Simulation summary

| formula | space group | functional | result |
|---|---|---|---|
| Ca2Pt4InSb3 | P-4m2 | r2SCAN | Pt–Sb nearest-neighbor distance 2.58 Å; Pt–In nearest-neighbor distance 2.69 Å; Ca–Sb nearest-neighbor distance 3.40 Å |
| YIr2Si | I4_1/amd | r2SCAN | ε′(633 nm) 2.7; imaginary part of the dielectric function at 633 nm 23 |
| LaY2In9 | P4/mmm | r2SCAN | optical absorption per unit volume of a small spherical particle in water between 400 and 700 nm 14 μm²/μm³; optical absorption per unit volume of a small spherical particle in water between 700 and 1350 nm 3.5 μm²/μm³ |
| Rb2CuCo3F12 | P-1 | r2SCAN+U | electric field gradient Vzz at Rb -0.99 ×10²¹ V/m²; rubidium electric field gradient (EFG) asymmetry parameter 0.22; absolute value of the nuclear quadrupole coupling constant of rubidium 3.19 MHz; highest nuclear quadrupole resonance frequency of rubidium 1.61 MHz; electric field gradient Vzz at Cu -18.5 ×10²¹ V/m²; copper electric field gradient (EFG) asymmetry parameter 0.38 |
| ZrCu2 | I4/mmm | r2SCAN | electric field gradient Vzz at Zr 4.81 ×10²¹ V/m²; zirconium electric field gradient (EFG) asymmetry parameter 0.00; absolute value of the nuclear quadrupole coupling constant of zirconium 20.5 MHz; highest nuclear quadrupole resonance frequency of zirconium 6.14 MHz; electric field gradient Vzz at Cu 3.41 ×10²¹ V/m²; copper electric field gradient (EFG) asymmetry parameter 0.00 |
| BaMg3Pt2 | C2/m | r2SCAN | width of the hyperbolic region 0.00 eV; mean interband ε″ (800–2500 nm) 44 |
| TiCrC2 | P63/mmc | r2SCAN | absolute value of the nuclear quadrupole coupling constant of chromium 11.3 MHz; highest nuclear quadrupole resonance frequency of chromium 5.73 MHz; electric field gradient Vzz at C 0.65 ×10²¹ V/m²; carbon electric field gradient (EFG) asymmetry parameter 0.02 |
| tetragonal SrC2 | I4/mmm | r2SCAN+SOC | valence-band spin splitting 0.00 meV; valence-band spin-splitting constant 0.00 eV Å; conduction-band spin splitting Δc 0.00 meV; conduction-band spin-splitting constant α 0.00 eV Å |
| In3Ga4Sn | Pmmn | r2SCAN | electric field gradient Vzz at Sn 3.79 ×10²¹ V/m²; tin electric field gradient (EFG) asymmetry parameter 0.23 |
| Na5FeF8 | Cmmm | r2SCAN+U | average volume of sodium atoms by Bader partitioning 8.3 Å³; average volume of iron atoms by Bader partitioning 7.2 Å³; average volume of fluorine atoms by Bader partitioning 17.1 Å³ |
| Mg6Bi3Sb | Cmc21 | r2SCAN+rVV10 | cell volume per atom 29.3 Å³/atom |
| C30H26Cu3N4O10 | P-1 | r2SCAN+rVV10 | electron density-of-states effective mass 7.3 mₑ; 300 K effective density of conduction-band states NC 4.9e+20 cm⁻³; separation between the lowest conduction band and the next one of the same spin 0.63 eV; energy offset to the CBM of the other spin channel 0.26 eV; mh* 7.1 mₑ; DOS effective mass m*_DOS (holes) 4.9 mₑ |